When a Cl atom (bonded to Si; accepting an H bond from O; one of 2 alike) of intact adsorbed Si2Cl6 on amorphous HfO2 with 6.7 OH per nm² (coverage 0.84 per nm²) is calculated with PBEsol ΔSCF on r2SCAN+rVV10 geometries (remark: its lab check passed, but had no case like this; one small patch, and a learned potential made the glass; at best metastable, as a reacted form is lower), the Cl 2p3/2 core ionization energy (relative to the vacuum level of the surface with no adsorbate, calibrated using one experimental peak) is 202.69 eV.
When one Pt adatom on strained Co(0001) (εxx = εyy = +3%) is calculated with RPBE (remark: the same calculation in r2SCAN+rVV10 missed its lab check on metal adatoms), the ΔE_ads from the free atom (negative = exothermic) is -4.508 eV.
When 3C-SiC (F-43m) with V on 3.12% of the C sites (1.5×10²¹ cm⁻³) (periodic array of neutral dopants, at the undoped r2SCAN lattice, site symmetry 3m, no spin-orbit coupling) is calculated with r2SCAN meta-GGA (remark: not checked against measurements; its carriers are neither clearly free nor bound; the valence band edge is ill-defined), the mean energy of the minority-spin V d level in the conduction band relative to the VBM is 3.49 eV, the E_min − E_VBM of the minority-spin V d level in the conduction band is 2.00 eV, the top of the minority-spin V d-derived conduction-band states, measured from the valence band maximum is 5.19 eV, the filling of the minority-spin CB level with V d character is 0.0 % and the fraction on the vanadium atom of the minority-spin V d level in the conduction band is 37 %.
We ran r2SCAN meta-GGA on an added Sc atom in hydrogenated amorphous silicon carbide with 42% H (SiC:H) (charge +1, mean over cells) (remark: the glass is a bond-switching model) and found that its net spin moment at the migration saddle point is 0.0 μB, its distance between Sc and the closest neighboring atom in the activated state of migration is 1.86 Å and its E_strain(TS) of the amorphous host, migration is 3.14 eV.
When an O atom (bonded to 3 In and 1 Ga; 3.26 Å from the defect) at an O vacancy (charge +2; the missing O was bonded to 4 In; nearest metals In at 2.0 Å, In at 2.2 Å, In at 2.3 Å, In at 2.3 Å and Ga at 3.4 Å) in amorphous In-Ga-Zn oxide (In:Ga:Zn = 10:1:1) is calculated with LAK on r2SCAN geometries (remark: such values missed their lab check; a learned potential made the glass), the ¹⁷O quadrupole coupling constant (C_Q) is -2.03 MHz.
When the reaction Si-H* + SiH2(NEt2)2 → Si-SiH2(NEt2)* + HNEt2 (ligand exchange on a hydrogen-ended surface) on Si0.5Ge0.5(100)-(2×1), with one H on each dimer atom (1.22 nm² cell) is calculated with ωB97M-V//r2SCAN+rVV10 (remark: not checked against measurements; a higher saddle may lie on the way; a lower path may exist; one random arrangement of the alloy; the saddle covers only part of the step), the ΔE‡ (from the adsorbed state) is 1.16 eV, the transition state energy with respect to the isolated reactants is 0.36 eV and the overall energy barrier including desorption (largest rise from any state to a later one) is 1.16 eV.
When CH2CH2OH adsorbed on Ir(111) precovered with 7.8 CO per nm² (1.03 nm² cell) is calculated with r2SCAN+rVV10//rev-vdW-DF2 (remark: the same calculation in rev-vdW-DF2 missed its lab check on clean surfaces; the layer rearranges into a higher form than its reference, and a lower one may exist), the formation energy (gas-phase references: CH4, H2O, H2) is 1.76 eV and the change in E_ads with respect to the pristine surface (positive = less strongly bound) is 0.65 eV.
We ran r2SCAN+rVV10//rev-vdW-DF2 on solid Al(hmds)2(C7H13N)H (C7H13N has SMILES C1CN2CCC1CC2) (molecular crystal, space group P-1, 2 formula units per primitive cell, hypothetical packing copied from the Ga analogue) (remark: the same calculation in rev-vdW-DF2 missed its lab check on differences between like compounds) and found that its static sublimation energy without vibrational contributions is 146.7 kJ mol⁻¹ and its sublimation enthalpy ΔH_sub at 298 K is 144.2 kJ mol⁻¹.